At the r²SCAN-D4/SMD//B3LYP-D4 level, the aqueous Si(SiH3)3-H + OH⁻ reaction (Si-H cleavage, Si cluster model) (1 further explicit water, etchant at 1 mol/L, associative path) (remark: this method missed its lab check; with so few waters the barrier may be far off) shows an activation free energy at 25 °C (largest rise from the reactants or any earlier minimum) of 47.5 kJ/mol and a log₁₀(k_TST/s⁻¹) per bond (25 °C, [etchant] = 1 M) of 4.5.

At the optB86b-vdW on r²SCAN geometries level, a Cr-for-Ta substitution (Cr_{Ta}) in Ta4N5 in I4/m (remark: not checked against measurements) shows a Cr impurity formation energy, referenced to bulk Cr and bulk Ta of 1.87 eV.

According to LAK ΔSCF on r²SCAN geometries, an O atom (neighbours Zn at 1.98 Å (which has 4 O), Zn at 2.00 Å (5 O), In at 2.21 Å (6 O), In at 2.36 Å (6 O)) in amorphous In-Zn-O with In:Zn = 1:2 (defect-free, quenched sample 7) (remark: not checked against measurements; a learned potential made the glass) has a XPS chemical shift ΔE_b of the O 1s level relative to its mean in the defect-free film of -0.04 eV.

At the DFT-HSE06 level, a Ga–Cr defect pair (Ga_{Si}–Cr_{i}) in Si (charge 0, spin 5/2, about C3v symmetry, nucleus: Ga with 4 Si at 2.33 to 2.47 Å and 1 Cr at 2.51 Å, part of the defect, 2.51 Å from the atom with the most spin) (remark: the isotropic part lacks core polarization) shows an A_iso(⁶⁹Ga) of -18.9 MHz and an anisotropic part (A∥ − a_iso)/2 of the ⁶⁹Ga hyperfine interaction of -1.28 MHz.

According to DFT-HSE06, an O vacancy near the interface of HfO2/SiO2 on Si(001) (model 2) (2.0 Å into the amorphous HfO2 from interface 3, the second interface of SiO2 with HfO2, at a site bonded to 3 Hf) (remark: one site in one model; a metastable level; a nearby site is lower; a lower state of another sort isn't counted; this method missed its lab check) has a 1D configuration coordinate offset ΔQ, charge states +1/0 of 6.8 amu^½ Å.

According to r²SCAN+rVV10, In/Y co-doped zinc-blende AlN (8.33% In and 8.33% Y, as fractions of cation sites) (stress-free, one quasi-random Al40In4Y4N48 cell) has a mean Bader charge on Al atoms of 2.49 e, a mean Bader charge on Y atoms of 1.95 e, a mean Bader charge on In atoms of 1.48 e and a mean Bader charge on N atoms of -2.36 e.

According to DD-RSH-CAM, a P-for-O substitution (P_{O}) in zircon-type ZrSiO4 (remark: this method missed its lab check) has a charge-state transition level (+5/+3) referenced to the VBM of 3.77 eV, a charge-state transition level (+5/+3) under the CBM of 4.23 eV, a charge-state transition level (+3/+1) referenced to the VBM of 3.88 eV, a charge-state transition level (+3/+1) under the CBM of 4.12 eV, a charge-state transition level (+1/0) referenced to the VBM of 4.48 eV and a charge-state transition level (+1/0) under the CBM of 3.52 eV.

According to r²SCAN+rVV10, an isolated Fe adatom on Au(100) (remark: this method missed its lab check on metal adatoms) has an atomic adsorption energy with respect to the isolated atom (negative means binding) of -3.787 eV.

According to rev-vdW-DF2, MeCpH adsorbed on Si-terminated HfSi(210) (axes b < c < a) (MeCpH: 1-methylcyclopentadiene) (remark: this method missed its lab check) has an adsorption energy ΔE_ads (exothermic negative) of -1.25 eV and a formation energy with CH4(g) and H2(g) as reference states of 5.22 eV.

According to DFT-r2SCAN, an O atom (bonded to 4 Ga; 3.53 Å from the defect) at interstitial H (charge +1; as a hydroxyl; nearest metals Ga at 2.3 Å, Ga at 2.6 Å, Ga at 2.8 Å, Ga at 2.8 Å and Ga at 2.8 Å) in amorphous In-Ga oxide (In:Ga = 1:5) (remark: not checked against measurements; a learned potential made the glass; without the cell's charged background, about 0.2 eV higher per unit of positive charge; with the core hole its sign may differ) has an O 1s XPS binding energy shift (initial-state approximation) referenced to the mean of all O sites in the defect-free film of 0.09 eV and an O 1s binding energy shift without final-state effects, relative to the same atom in the absence of the defect of 0.01 eV.

At the LC-ωPBE-D3(BJ)/SMD//B3LYP-D4 level, the aqueous cleavage of the Si-P bond of Si(OH)3-PH2 (a cluster model of phosphorus-doped silicon) by water (3 further explicit waters, in pure water, associative path) (remark: this method missed its lab check) shows a Gibbs free energy of association of the separated reactants into the reactant complex at 25 °C of 12.9 kJ/mol, a G(TS1) − G(separated reactants) for Si–O formation at 25 °C of 59.9 kJ/mol, a ΔG of the first intermediate (adduct) vs. separated reactants at 25 °C of 51.8 kJ/mol, a relative Gibbs energy of TS2 (Si-P cleavage and H transfer, 25 °C, separated reactants = 0) of 95.8 kJ/mol, a G_rel of intermediate 2 after bond scission and attachment of a new group to the center (25 °C, reference: separated reactants) of 64.0 kJ/mol and a relative Gibbs energy of the third transition state (hydrogen transfer, 25 °C, separated reactants = 0) of 74.8 kJ/mol.

According to binary-encounter-Bethe (BEB) theory on G0W0 levels//ωB97X-D3(BJ), gaseous CHBr (name: bromomethylene) (remark: this method missed its lab check; a ground state's spin is unsure) has a maximum total electron-impact ionization cross section of 6.64 Å².

According to PBE0-D3(BJ)//ωB97X-D3(BJ), the gas-phase dissociative ionization e⁻ + Cr(CO)5(NCMe) → Cr(CO)5⁺ + MeCN + 2 e⁻ (NCMe: acetonitrile) (remark: not checked against measurements; the double hybrid and the other functionals disagree; a ground state's spin is unsure) has an E_th (thermochemical, 0 K) of 9.31 eV.

At the DFT-HSE06 level, Ge on Zr's site next to Si on Zr's site in monoclinic ZrO2 in P21/c (charge -1, spin 1/2, about C1 symmetry) (remark: this charge is never the stable one) shows a net spin magnetization summed over all Ge sites of 0.48 electrons, a net spin magnetization summed over all O sites of 0.48 electrons, a net spin magnetization summed over all Si sites of 0.00 electrons and a net spin magnetization summed over all Zr sites of 0.04 electrons.

According to G0W0@ωB97X-D3(BJ)//ωB97X-D3(BJ), gaseous SnCl3(OH) (name: trichloro(hydroxo)tin) (remark: not checked against measurements) has a negative of the energy of occupied level 2 relative to vacuum, counted from the highest, degenerate levels grouped of 12.5 eV, a negative of the energy of occupied level 3 relative to vacuum, counted from the highest, degenerate levels grouped of 12.5 eV, a negative of the energy of occupied level 4 relative to vacuum, counted from the highest, degenerate levels grouped of 12.8 eV, a negative of the energy of occupied level 5 relative to vacuum, counted from the highest, degenerate levels grouped of 12.8 eV, a negative of the energy of occupied level 6 relative to vacuum, counted from the highest, degenerate levels grouped of 13.7 eV and a negative of the energy of occupied level 7 relative to vacuum, counted from the highest, degenerate levels grouped of 14.4 eV.

At the r²SCAN ΔSCF on HSE06 geometries level, an N atom (bonded to 1 H at 1.03 Å and 3 Si at 1.83 to 1.90 Å; bonded to the added H; 0.8 Å into the 4H-SiC from the interface) at interstitial H (charge +1; at the interface) in a stack of 4H-SiC(11-20) surface covered with nitrided SiO2 (remark: atoms' shifts narrowly missed their lab check; one small model of the interface) shows a N 1s BE (vs. 4H-SiC VBM, calibrated to one measured line) of 399.30 eV.